DFT results

- InGaTe₂ (P4/mmm): SCAN formation enthalpy -0.22 eV/atom
- La4CuCrO8 (P4/mmm): PBE+U formation enthalpy -3.19 eV/atom